Ru₃Ca₄SbO₁₄ (space group R3̄m) was studied in DFT (r2SCAN), where its volumetric mass density equals 5.00 g cm⁻³, its energy relative to the most stable decomposition products equals 25 meV/atom and its energy of cohesion equals 5.21 eV atom⁻¹.